We ran HSE06 ΔSCF on r2SCAN+rVV10 geometries on a C atom (in C4H9AlO; bonded to 2 H and Al) of the adsorbed product of the step O-AlMe(OiPr)* + H → O-Al(OiPr)(CH2)* + H2 (earlier: AlMe2(OiPr) monomer binds at O-H and loses Me as CH4) on (101) face of alpha-cristobalite SiO2 carrying 4.9 hydroxyls per square nanometre as single silanols (θ = 0.61 nm⁻²) (remark: its lab check passed, but had no case like this; the product may have lower forms; about the mean of a spin-split line) and found that its C 1s XPS peak position on a binding-energy scale zeroed at the adsorbate-free surface's vacuum level and calibrated with one measured line is 290.06 eV.
We ran PBEsol ΔSCF on r2SCAN+rVV10 geometries on a C atom (bonded to 2 H, C and S) of intact adsorbed EtSH on amorphous Al2O3 with 7.2 F per nm² (coverage 0.90 per nm²) (remark: its lab check passed, but had no case like this; one small patch, and a learned potential made the glass; the surface is metastable, as it has a lower form; a bond of the surface opens) and found that its C 1s XPS peak position on a binding-energy scale zeroed at the adsorbate-free surface's vacuum level and calibrated with one measured line is 292.19 eV.
We ran PBEsol ΔSCF on r2SCAN+rVV10 geometries on a C atom (bonded to 2 H, O and C) of intact adsorbed EtOH on hydroxylated monoclinic ZrO2(-111), with 4.5 bridging OH per nm² (coverage 0.75 per nm²) (remark: its lab check passed, but had no case like this; a bond of the surface opens) and found that its C 1s XPS peak position on a binding-energy scale zeroed at the adsorbate-free surface's vacuum level and calibrated with one measured line is 291.19 eV.
We ran r2SCAN ΔSCF on r2SCAN+rVV10 geometries on a C atom (in C2H5O; bonded to 2 H, O and C) of reacted Si(OEt)4 (split into C6H15O3Si (on Si) and C2H5O (on Si)) on clean Si(100)-p(2×2) with buckled dimers (θ = 0.85 nm⁻²) (remark: its lab check passed, but had no case like this; other products may be lower) and found that its C 1s XPS peak position on a binding-energy scale zeroed at the adsorbate-free surface's vacuum level and calibrated with one measured line is 291.60 eV.
We ran PBEsol ΔSCF on r2SCAN+rVV10 geometries on a C atom (in C6H18N3Sn; bonded to 3 H and N; one of 6 alike) of reacted Sn(NMe2)4 (split into C6H18N3Sn (on Ru) and C2H6N (on Ru)) on pristine ruthenium (0001) substrate (θ = 0.99 nm⁻²) (remark: its lab check passed, but had no case like this; other products may be lower) and found that its BE(C 1s) relative to the Fermi edge with single-line experimental calibration is 285.22 eV.
We ran RPBE ΔSCF on r2SCAN+rVV10 geometries on a C atom (in CO; bonded to O, and to Ir of the surface) of reacted COS (split into CO (on Ir) and S (on Ir)) on pristine iridium (111) substrate (θ = 0.98 nm⁻²) (remark: its lab check passed, but had no case like this; other products may be lower) and found that its BE(C 1s) relative to the Fermi edge with single-line experimental calibration is 285.95 eV.
We ran r2SCAN ΔSCF on r2SCAN+rVV10 geometries on a C atom (in C2H5; bonded to 3 H and C, and to Mo of the surface) of reacted AlEt3 (split into C4H10Al (on Mo) and C2H5 (on Mo)) on pristine molybdenum (110) substrate (θ = 0.89 nm⁻²) (remark: its lab check passed, but had no case like this; other products may be lower) and found that its BE(C 1s) relative to the Fermi edge with single-line experimental calibration is 285.26 eV.
When a C atom (in C2H5Zn; bonded to 3 H and C) of reacted ZnEt2 (split into C2H5Zn (on Rh) and C2H5 (on Rh)) on pristine rhodium (111) substrate (θ = 1.01 nm⁻²) is calculated with RPBE ΔSCF on r2SCAN+rVV10 geometries (remark: its lab check passed, but had no case like this; other products may be lower; the hole is probably overscreened in this small cell; a charge-transfer final state, so the main line may lie higher), the BE(C 1s) relative to the Fermi edge with single-line experimental calibration is 284.39 eV.
When a C atom (in CH3O; bonded to 3 H and O) of reacted SiMe3(OMe) (split into C3H9Si (on O) and CH3O (on Hf)) on hydroxylated m-HfO2(-111) slab with 2.3 singly coordinated and 2.3 bridge-bonded OH groups per nm² of surface (θ = 0.76 nm⁻²) is calculated with HSE06 ΔSCF on r2SCAN+rVV10 geometries (remark: its lab check passed, but had no case like this; other products may be lower), the C 1s XPS peak position on a binding-energy scale zeroed at the adsorbate-free surface's vacuum level and calibrated with one measured line is 291.21 eV.
We ran r2SCAN ΔSCF on r2SCAN+rVV10 geometries on a C atom (bonded to 3 H and C; one of 8 alike) of intact adsorbed Ti(OiPr)4 on NH2/NH-terminated β-Si3N4(0001) with 6.0 NH2 nm⁻² and 6.0 NH nm⁻² (θ = 0.67 nm⁻²) (remark: its lab check passed, but had no case like this) and found that its C 1s XPS peak position on a binding-energy scale zeroed at the adsorbate-free surface's vacuum level and calibrated with one measured line is 289.02 eV.